Computed values

1. MnNiSc (space group Imma, orthorhombic): r2SCAN meta-GGA density 5.85 g/cm3, E_hull (compound itself excluded from the hull) -19 meV/atom, cohesive energy per atom 4.32 eV per atom, density of states at the Fermi level 0.57 per eV per atom
2. BeCd6Cr16NiS32 (space group Cm, monoclinic): r2SCAN meta-GGA density 4.12 g/cm3, E_hull (compound itself excluded from the hull) 17 meV/atom, cohesive energy per atom 3.94 eV per atom
3. BPSe3Te (space group P1, triclinic): r2SCAN+rVV10 density 4.22 g/cm3, E_hull (compound itself excluded from the hull) 174 meV/atom, cohesive energy per atom 3.41 eV per atom
4. ScMoCrMn3 (space group P63mc): r2SCAN meta-GGA density 6.61 g/cm3, E_hull (compound itself excluded from the hull) 112 meV/atom, cohesive energy per atom 3.77 eV per atom, density of states at the Fermi level 0.69 per eV per atom
5. Ca2H6Sr (space group Pnma, orthorhombic): r2SCAN meta-GGA density 2.51 g/cm3, E_hull (compound itself excluded from the hull) 10 meV/atom, cohesive energy per atom 2.88 eV per atom
6. N5ScSi3 (space group P2_1/m, monoclinic): r2SCAN meta-GGA density 3.41 g/cm3, E_hull (compound itself excluded from the hull) 68 meV/atom, cohesive energy per atom 6.08 eV per atom
7. Li5Ba4B30 (space group P4/m): r2SCAN meta-GGA density 3.84 g/cm3, E_hull (compound itself excluded from the hull) 37 meV/atom, cohesive energy per atom 5.57 eV per atom, density of states at the Fermi level 0.06 per eV per atom
8. Co3O12RbRu4 (space group Im-3, cubic): r2SCAN meta-GGA density 6.90 g/cm3, E_hull (compound itself excluded from the hull) 90 meV/atom, cohesive energy per atom 4.91 eV per atom, density of states at the Fermi level 0.18 per eV per atom
9. KO6SbTe (space group P312, trigonal): r2SCAN+rVV10 density 4.58 g/cm3, cohesive energy per atom 4.14 eV per atom
10. tripotassium hydrogen diselenate (space group C2/m, monoclinic): r2SCAN meta-GGA density 3.11 g/cm3, E_hull (compound itself excluded from the hull) -2 meV/atom, cohesive energy per atom 3.71 eV per atom
11. BiNb2O7 (space group P-1): r2SCAN+rVV10 density 6.70 g/cm3, E_hull (compound itself excluded from the hull) 39 meV/atom, cohesive energy per atom 6.01 eV per atom
12. MnNiO6Ti2 (space group R3, rhombohedral): r2SCAN+U density 4.83 g/cm3, E_hull (compound itself excluded from the hull) 4 meV/atom